ordered Ga1.5Al0.5NAs (P3m1) / r2SCAN / DOS within ~0.4 eV of EF: 0.097 states/eV per atom
Ir4Rh5 (I4/mmm), neutral Rh-on-Ir antisite, 27-atom cell / r2SCAN / DOS within ~0.4 eV of EF: 1.116 states/eV per atom
Ag2Co2Cu (R3m), neutral cobalt-site vacancy (VCo) (next to 6 Ag and 6 Co), 35-atom cell / SOGGA11 / DOS within ~0.4 eV of EF: 1.040 states/eV per atom / spin polarisation near the Fermi level: -68.41 % / total spin moment per cell: 21.54 μB / maximum site-projected spin moment: 1.734 μB
GaNTi2 (P63/mmc), carbon-for-nitrogen substitution (CN), 12.5% C / r2SCAN / DOS within ~0.4 eV of EF: 0.408 states/eV per atom
OScY3 (Pm-3m) / HSE06 / DOS within ~0.4 eV of EF: 0.993 states/eV per atom
L12 CrPt3 (Pm-3m), rhenium-for-chromium substitution (ReCr), 1 in 8 / r2SCAN / DOS within ~0.4 eV of EF: 1.004 states/eV per atom / spin polarisation near the Fermi level: 48.60 % / total spin moment per cell: 22.79 μB / maximum site-projected spin moment: 3.325 μB
Pd2Zn7Zr3 (C2/m), neutral zirconium-site vacancy (VZr) (20-fold site), 36-atom cell / r2SCAN+rVV10+SOC / DOS within ~0.4 eV of EF: 0.799 states/eV per atom
As3P2SbY6 (C2/m) / HSE06 / DOS within ~0.4 eV of EF: 0.076 states/eV per atom
Pt2RhY (P4/mmm), neutral platinum-site vacancy (VPt), 32-atom cell / PBEsol / DOS within ~0.4 eV of EF: 0.854 states/eV per atom
Fe2MnNi (I4/mmm), neutral iron-site vacancy (VFe), 36-atom cell / r2SCAN (remark: doubtful: it relaxed to a cell whose proportions differ from the given one's by over 8%) / DOS within ~0.4 eV of EF: 0.765 states/eV per atom / spin polarisation near the Fermi level: -53.97 % / total spin moment per cell: 85.9 μB / maximum site-projected spin moment: 3.602 μB
CsF2 (I4/mmm), potassium-for-cesium substitution (KCs), 20% K / PBEsol / DOS within ~0.4 eV of EF: 0.539 states/eV per atom
Fe7Ni2Pt3 (P2/m), neutral nickel-site vacancy (VNi), 24-atom cell / N12 / DOS within ~0.4 eV of EF: 1.084 states/eV per atom / spin polarisation near the Fermi level: -39.80 % / total spin moment per cell: 40.84 μB / maximum site-projected spin moment: 2.652 μB
C15 Os2Th / HSE06 / DOS within ~0.4 eV of EF: 0.672 states/eV per atom
LaPd12Y3 (P4/mmm) / LDA / DOS within ~0.4 eV of EF: 0.573 states/eV per atom
CHf2Sn (R-3m), neutral hafnium-site vacancy (VHf), 28-atom cell / MS-PBEl / DOS within ~0.4 eV of EF: 0.330 states/eV per atom
NOTi6 (R-3), carbon-for-oxygen substitution (CO), 1 in 4 / HSE06 / DOS within ~0.4 eV of EF: 0.416 states/eV per atom